Simulation summary

## Si(110), with one H on each top Si atom, after replacing 4.8 H per nm² by I, removal of one surface atom as SiI4(g), 1.25 nm² cell
RPBE//r2SCAN+rVV10 results
remark: not checked against measurements; an upper bound
removal energy at the easiest site found, with any ligands taken from the surface: 3.44 eV